titanium disilicide (TiSi$_2$) [Cmcm], H in an interstitial position ($\mathrm{H_{i}}$), a further low-energy site, H surrounded by 2 Si and 3 Ti, offset 1.77 Å from the closest undisplaced Si position
functional: PBEsol on rescaled r²SCAN geometries
remark: not checked against measurements
relative energy E$_{rel}$ with respect to the site most favoured by r2SCAN (H with 2 Si and 2 Ti neighbours, no zero-point correction): 0.01 eV

nickel monoaluminide (NiAl) [Pm-3m], O in an interstitial position ($\mathrm{O_{i}}$), a further low-energy site, O surrounded by 2 Al and 4 Ni, offset 1.43 Å from the closest undisplaced Al position
functional: r²SCAN+rVV10 on rescaled r²SCAN geometries
remark: not checked against measurements
relative energy E$_{rel}$ with respect to the site most favoured by r2SCAN (O with 2 Al and 2 Ni neighbours, no zero-point correction): 0.03 eV